First-principles data

According to r²SCAN+rVV10, a substrate-free Hf0.5Zr0.5O2 film 8 cation layers thick, cut parallel to the (100) plane of the tetragonal P42/nmc crystal (3.6 × 3.6 × 5.2 Å cell setting, Hf/Zr ordered in alternate layers, 3 O removed per 37 Å² of each surface and 2 F added per atom removed) (remark: not checked against measurements; it may have no barrier to the lower form; only metastable) has an effective coordination number in cation layer 1, counted from the surface with the higher vacuum level of 5.7, an effective coordination number in cation layer 2, counted from the surface with the higher vacuum level of 6.8, an effective coordination number in cation layer 3, counted from the surface with the higher vacuum level of 6.6, an effective coordination number in cation layer 4, counted from the surface with the higher vacuum level of 6.7, an effective coordination number in cation layer 5, counted from the surface with the higher vacuum level of 6.8 and an effective coordination number in cation layer 6, counted from the surface with the higher vacuum level of 6.5.
At the r²SCAN+rVV10 level, a substrate-free ZrO2 film 5 cation layers thick, cut parallel to the (101) plane of the tetragonal P42/nmc crystal (Miller indices referred to a 3.6 × 3.6 × 5.2 Å cell, 1 HCl adsorbed per 45 Å² surface cell on each side) (remark: not checked against measurements) shows an ECN of cation layer 1 from each surface, averaged over the two sides of 5.9, an ECN of cation layer 2 from each surface, averaged over the two sides of 6.7 and an ECN of cation layer 3 from each surface, averaged over the two sides of 6.7.
At the r²SCAN+rVV10 level, a free-standing (001) film of 8 cation layers cut from polar orthorhombic (Pca21) HfO2 (polar axis c, with 1 × (OH⁻ added on the positive face and H⁺ added on the negative face) per 26 Å² cell) (remark: not checked against measurements) shows an effective coordination number in cation layer 1, counted from the positively polarized surface of 5.6, an effective coordination number in cation layer 2, counted from the positively polarized surface of 6.8, an effective coordination number in cation layer 3, counted from the positively polarized surface of 6.8, an effective coordination number in cation layer 4, counted from the positively polarized surface of 6.8, an effective coordination number in cation layer 5, counted from the positively polarized surface of 6.8 and an effective coordination number in cation layer 6, counted from the positively polarized surface of 6.8.